Crystal & Symmetry & Functional & Remark & Mixing enthalpy with respect to Fm-3m Cs2NaAlF6 and Fm-3m Cs2NaAlBr6 [meV per atom] \\
\hline
AlNaCs2Br5F & I4mm, no. 107 & DFT-HSE06 & doubtful: it includes the strain energy of another functional's geometry & 5.755 \\